| Formula | Space group | Case | Theory | Result |
|---|---|---|---|---|
| Fe2IrNi3B6 | Amm2 | - | DFT (LDA) | density of states within about 0.4 eV of the Fermi energy 0.491 states/eV per atom; spin polarization P close to the Fermi level -12.13 %; maximum local spin moment 0.965 μB |
| AlGaAs2 | P1 | - | PET-MAD-S 1.6 (machine-learned potential) | heat of formation -0.52 eV/atom |
| MnP-type PtGe | Pnma | +6.75% shear strain between [001] and [010] | MS2 | density of states within about 0.2 eV of the Fermi energy 0.268 states/eV per atom |
| MnZnS2 | Cm | +1% equibiaxial strain in (001) | DFT-PBE | distance from Mn to its farthest first-shell neighbor 2.415 Å; strain along the (001) plane normal -0.744 % |
| WCrO4 | Cmmm | - | LAK | maximum local spin moment 2.832 μB |
| MgZr2O5 | Cmcm | +1.5% equibiaxial strain in (001) | PBE+D2 | electron effective mass 1.73 m_0 |
| Ga4TeSeS2 | - | sheet, +1% biaxial strain in its plane | DFT (LDA) | electron effective mass 0.18 m_0 |
| HfVTiO6 | P3m1 | at 5 GPa | DFT (LDA) | lattice parameter a 3.400 Å; lattice constant c 8.156 Å; density 7.590 g/cm³; average distance from each atom to its closest neighbor 2.010 Å; d_min(V–first shell) 1.920 Å; distance from V to its farthest first-shell neighbor 2.046 Å |